When an O atom (bonded to 3 In and 1 Zn; 3.82 Å from the defect) at interstitial H (charge +1; as a hydroxyl; nearest metals Zn at 2.2 Å, Zn at 2.3 Å, In at 2.7 Å, In at 2.7 Å and In at 2.8 Å) in a-InGaZnO (In:Ga:Zn = 4:1:1) is calculated with HSE06 on r²SCAN geometries (remark: such values missed their lab check; a learned potential made the glass; includes a lasting rearrangement of the glass), the NQCC C_Q for ¹⁷O is 4.08 MHz.
We ran LAK on r²SCAN geometries on an O atom (bonded to 2 In and 2 Zn; 3.03 Å from the defect) at an O vacancy (charge +2; the missing O was bonded to 2 In and 1 Zn; nearest metals In at 2.1 Å, Zn at 2.2 Å, In at 2.3 Å, Zn at 2.9 Å and In at 2.9 Å) in In-Zn-O in the amorphous phase (In:Zn at. ratio 1:1) (remark: such values missed their lab check; a learned potential made the glass) and found that its NQCC C_Q for ¹⁷O is -3.06 MHz.
We ran LAK on r²SCAN geometries on an O atom (of a hydroxyl; neighbours Zn at 2.08 Å (which has 4 O), In at 2.21 Å (6 O), In at 2.47 Å (6 O); H at 0.976 Å; 0.98 Å from the defect) at an O vacancy holding two H (charge +2; as one H on metal and a hydroxyl; the missing O was bonded to 1 In, 1 Ga and 1 Zn; nearest metals Ga at 1.6 Å, Zn at 2.0 Å, Zn at 3.0 Å, In at 3.0 Å and In at 3.6 Å) in amorphous InGaZnO4 of low density (5.24 g/cm³) (remark: such values missed their lab check; a learned potential made the glass) and found that its NQCC C_Q for ¹⁷O is -5.62 MHz and its EFG asymmetry parameter η is 0.67.
When an O atom (bonded to 1 In and 3 Zn at 1.99 to 2.38 Å) in In-Zn-O in the amorphous phase (In:Zn at. ratio 1:3) (pristine, quenched model 2) is calculated with r²SCAN with semicore states (remark: such values missed their lab check; a learned potential made the glass), the NQCC C_Q for ¹⁷O is 1.62 MHz.
We ran r2SCAN on an O atom (bonded to 2 In and 2 Zn; 3.98 Å from the defect) at interstitial H (charge -1; as H on metal; nearest metals Zn at 1.7 Å, In at 2.0 Å, Ga at 2.9 Å, Zn at 2.9 Å and Zn at 3.2 Å) in a-InGaZnO (In:Ga:Zn = 3:1:2) (remark: such values missed their lab check; a learned potential made the glass; usually not the lowest form at this charge) and found that its NQCC C_Q for ¹⁷O is 1.91 MHz and its EFG asymmetry parameter η is 0.22.
We ran r2SCAN on an O atom (bonded to 1 In and 2 Ga; 3.88 Å from the defect) at interstitial H (charge -1; as H on metal; nearest metals In at 1.8 Å, In at 1.9 Å, Ga at 2.8 Å, In at 3.4 Å and Ga at 3.5 Å) in amorphous In-Ga-Zn oxide (In:Ga:Zn = 2:1:1) (remark: such values missed their lab check; a learned potential made the glass; usually not the lowest form at this charge) and found that its NQCC C_Q for ¹⁷O is 4.43 MHz and its EFG asymmetry parameter η is 0.43.
When an O atom (bonded to 1 In and 2 Zn; 3.73 Å from the defect) at an O vacancy (charge 0; the missing O was bonded to 1 In and 2 Zn; nearest metals In at 1.7 Å, Zn at 1.7 Å, Zn at 2.6 Å, In at 3.5 Å and In at 3.6 Å) in In-Zn-O in the amorphous phase (In:Zn at. ratio 5:1) is calculated with LAK on r²SCAN geometries (remark: such values missed their lab check; a learned potential made the glass), the NQCC C_Q for ¹⁷O is 4.28 MHz.
When an O atom (bonded to 2 In, 1 Ga and 1 Zn; 3.25 Å from the defect) at an O vacancy (charge 0; the missing O was bonded to 1 In, 1 Ga and 2 Zn; nearest metals Zn at 1.6 Å, In at 1.9 Å, Zn at 2.3 Å, Ga at 2.5 Å and Zn at 3.2 Å) in a-InGaZnO (In:Ga:Zn = 1:1:2) is calculated with HSE06 on r²SCAN geometries (remark: such values missed their lab check; a learned potential made the glass; it may ionize in a larger cell; includes a lasting rearrangement of the glass; the sign means little, as η is near 1), the NQCC C_Q for ¹⁷O is 2.87 MHz.
We ran LAK on r²SCAN geometries on an O atom (bonded to 2 In and 1 Ga; 3.06 Å from the defect) at interstitial H (charge +1; as a hydroxyl; nearest metals Zn at 2.2 Å, Zn at 2.5 Å, In at 2.6 Å, In at 2.7 Å and Ga at 2.9 Å) in a-InGaZnO (In:Ga:Zn = 5:1:6) (remark: such values missed their lab check; a learned potential made the glass) and found that its NQCC C_Q for ¹⁷O is 4.84 MHz.
We ran r2SCAN on an O atom (bonded to 3 In and 1 Zn; 2.69 Å from the defect) at an O vacancy holding one H (charge -1; as H on metal; the missing O was bonded to 1 In and 2 Zn; nearest metals Zn at 1.8 Å, Zn at 2.0 Å, In at 2.2 Å, In at 3.2 Å and Zn at 3.3 Å) in In-Zn-O in the amorphous phase (In:Zn at. ratio 1:2) (remark: such values missed their lab check; a learned potential made the glass; it may ionize in a larger cell; metals trap two of the electrons, and in HSE06 such forms are almost never as stable as charge +1) and found that its NQCC C_Q for ¹⁷O is 2.84 MHz and its EFG asymmetry parameter η is 0.47.
When an O atom (bonded to 1 In and 2 Ga at 1.81 to 2.12 Å) in amorphous In-Ga-Zn oxide (In:Ga:Zn = 2:2:1) (defect-free, quenched sample 2) is calculated with r²SCAN with semicore states (remark: such values missed their lab check; a learned potential made the glass), the NQCC C_Q for ¹⁷O is -4.23 MHz.
We ran r²SCAN with semicore states on an O atom (bonded to 3 In and 1 Zn at 1.95 to 2.31 Å) in a-InGaZnO (In:Ga:Zn = 5:1:3) (pristine, quenched model 2) (remark: such values missed their lab check; a learned potential made the glass) and found that its NQCC C_Q for ¹⁷O is 1.75 MHz.
We ran HSE06 on r²SCAN geometries on an O atom (bonded to 1 Ga and 2 Zn; 3.12 Å from the defect) at interstitial H (charge +1; as a hydroxyl; nearest metals Ga at 2.4 Å, Zn at 2.5 Å, Zn at 2.5 Å, Ga at 2.7 Å and Ga at 2.8 Å) in Ga-Zn-O in the amorphous phase (Ga:Zn at. ratio 2:1) (remark: such values missed their lab check; a learned potential made the glass) and found that its NQCC C_Q for ¹⁷O is 5.72 MHz.
When an O atom (bonded to 3 Ga; 2.64 Å from the defect) at interstitial H (charge +1; as a hydroxyl; nearest metals Ga at 2.3 Å, Zn at 2.4 Å, Zn at 2.7 Å, Zn at 2.7 Å and Ga at 3.2 Å) in a-InGaZnO (In:Ga:Zn = 1:3:2) is calculated with LAK on r²SCAN geometries (remark: such values missed their lab check; a learned potential made the glass), the NQCC C_Q for ¹⁷O is 5.55 MHz.
We ran r2SCAN on an O atom (bonded to 1 In and 3 Zn; 3.24 Å from the defect) at an O vacancy holding one H (charge +1; as H on metal; the missing O was bonded to 1 In, 1 Ga and 1 Zn; nearest metals Ga at 2.0 Å, Zn at 2.3 Å, In at 2.7 Å, Zn at 3.3 Å and Zn at 3.5 Å) in a-InGaZnO (In:Ga:Zn = 1:3:6) (remark: such values missed their lab check; a learned potential made the glass; includes a lasting rearrangement of the glass) and found that its NQCC C_Q for ¹⁷O is 2.24 MHz and its EFG asymmetry parameter η is 0.76.
When an O atom (bonded to 1 In and 3 Zn at 1.91 to 2.16 Å) in amorphous In-Zn oxide (In:Zn = 1:5) (defect-free, quenched sample 1) is calculated with r2SCAN (remark: such values missed their lab check; a learned potential made the glass), the NQCC C_Q for ¹⁷O is 2.49 MHz and the EFG asymmetry parameter η is 0.80.
We ran r2SCAN on an O atom (bonded to 3 In and 1 Ga; 3.81 Å from the defect) at interstitial H (charge -1; as a hydroxyl; nearest metals Ga at 2.4 Å, In at 2.4 Å, Zn at 2.6 Å, In at 2.8 Å and In at 3.1 Å) in a-InGaZnO (In:Ga:Zn = 10:1:1) (remark: such values missed their lab check; a learned potential made the glass; metals trap two of the electrons, and in HSE06 such forms are almost never as stable as charge +1; includes a lasting rearrangement of the glass) and found that its NQCC C_Q for ¹⁷O is -2.16 MHz and its EFG asymmetry parameter η is 0.46.
When an O atom (bonded to 2 Ga and 2 Zn; to 2 Ga and 1 Zn without the defect; 2.92 Å from the defect) at an O vacancy (charge +2; the missing O was bonded to 1 Ga and 2 Zn; nearest metals Zn at 2.1 Å, Ga at 2.5 Å, Zn at 2.5 Å, Ga at 2.6 Å and Ga at 3.7 Å) in amorphous Ga-Zn oxide (Ga:Zn = 1:2) is calculated with LAK on r²SCAN geometries (remark: such values missed their lab check; a learned potential made the glass), the NQCC C_Q for ¹⁷O is -3.74 MHz.
When an O atom (bonded to 3 In; to 4 In without the defect; 3.66 Å from the defect) at interstitial H (charge +1; as a hydroxyl; nearest metals In at 2.5 Å, In at 2.6 Å, In at 2.7 Å, In at 2.7 Å and In at 2.7 Å) in amorphous In2O3 is calculated with HSE06 on r²SCAN geometries (remark: such values missed their lab check; a learned potential made the glass), the NQCC C_Q for ¹⁷O is 5.67 MHz.
We ran LAK on r²SCAN geometries on an O atom (bonded to 2 In, 1 Ga and 1 Zn; 3.92 Å from the defect) at interstitial H (charge +1; as a hydroxyl; nearest metals In at 2.5 Å, Zn at 2.7 Å, In at 2.8 Å, Ga at 2.9 Å and In at 3.1 Å) in a-InGaZnO (In:Ga:Zn = 2:1:2) (remark: such values missed their lab check; a learned potential made the glass; the sign means little, as η is near 1) and found that its NQCC C_Q for ¹⁷O is 2.81 MHz.
When an O atom (bonded to 3 In; 2.47 Å from the defect) at an O vacancy holding two H (charge +2; as one H on metal and a hydroxyl; the missing O was bonded to 3 In; nearest metals In at 1.8 Å, In at 2.5 Å, In at 2.7 Å, Zn at 3.3 Å and In at 3.5 Å) in a-InGaZnO (In:Ga:Zn = 3:1:1) is calculated with r2SCAN (remark: such values missed their lab check; a learned potential made the glass), the NQCC C_Q for ¹⁷O is 4.84 MHz and the EFG asymmetry parameter η is 0.54.
When an O atom (neighbours In at 2.13 Å (which has 6 O), In at 2.18 Å (3 O), In at 2.22 Å (5 O), In at 2.32 Å (5 O); 2.04 Å from the defect) at an O vacancy holding one H (charge -1; as H on metal; the missing O was bonded to 3 In and 1 Zn; nearest metals In at 1.8 Å, In at 2.0 Å, Zn at 2.1 Å, In at 3.2 Å and In at 3.4 Å) in In-Zn-O in the amorphous phase (In:Zn at. ratio 2:1) is calculated with r2SCAN (remark: such values missed their lab check; a learned potential made the glass; it may ionize in a larger cell; metals trap two of the electrons, and in HSE06 such forms are almost never as stable as charge +1; includes a lasting rearrangement of the glass), the NQCC C_Q for ¹⁷O is -3.11 MHz and the EFG asymmetry parameter η is 0.35.